Calculated properties

crystal, system, functional, d_min(Al–Al) [angstrom], d_max(Al–Al) [angstrom], Al(surface)-N(adsorbate) bond distance [angstrom]
clean (111) surface of aluminum, "surface Al atom (bonded to 6 Al, and to N of the adsorbate; 0.5 Å above the adsorbate-free surface's top heavy atom) beside intact adsorbed SiH3(NMe2), at a coverage of 0.91/nm²", r²SCAN+rVV10, 2.85, 2.87, 2.21